DFT (PBEsol) run on Al6PAs2Sb3 (space group Pm), neutral aluminum vacancy (site 5 of 6), relative to the pure elements, supercell of 48 atoms (remark: doubtful) finished: formation enthalpy = 1.82 eV